{"compound": "Zn6Ga12Sn", "space_group": "R-3m", "method": "DFT (r2SCAN)", "calculated electronic band gap [eV]": 0.0}